{"formula": "Zr4SeS", "sg": "C2/m", "xc": "hybrid DFT (HSE06)", "ΔEf [eV per atom]": -1.1}
{"formula": "SrAgBiSe3", "sg": "P21/m", "xc": "r2SCAN+D3(BJ)", "remark": "doubtful: it includes the strain energy of another functional's geometry", "ΔEf [eV per atom]": -1.0}
{"formula": "cubic Ir1 Mg1 V1 Zn1", "sg": "F-43m, cubic", "xc": "SG4", "ΔEf [eV per atom]": -0.2}
{"formula": "tetragonal Cu2 Mo1 Ta1 Ti2", "sg": "P4mm, tetragonal", "case": "1:1 superlattice", "xc": "SevenNet-l3i5 (machine-learned potential)", "ΔEf [eV per atom]": -0.2}
{"formula": "tetragonal ordered Sr0.5Ca0.5Mg2InO", "sg": "P4/mmm, tetragonal", "case": "1:1 superlattice", "xc": "DFT (PBEsol)", "ΔEf [eV per atom]": -1.1}
{"formula": "hexagonal ordered Cs2.5K0.5Sb", "sg": "P-6m2, hexagonal", "xc": "PET-OMat-S (machine-learned potential)", "ΔEf [eV per atom]": -0.4}
{"formula": "HfTiNi3CuGa2", "sg": "P3m1", "case": "2 + 2 superlattice", "xc": "r2SCAN-L", "remark": "doubtful: it includes the strain energy of another functional's geometry", "ΔEf [eV per atom]": -0.5}
{"formula": "Ba3STeSe", "sg": "P2/c", "case": "2 + 2 superlattice", "xc": "hybrid DFT (HSE06)", "ΔEf [eV per atom]": -2.2}